Simulation summary

Crystal  Symmetry  Case  Functional  Lowest optical phonon at the zone centre (negative if imaginary) [cm⁻¹]
monoclinic AlAs2Ga2InN2  Pm  +3% biaxial strain in the (001) plane  PET-OMat-S (machine-learned potential)  77.75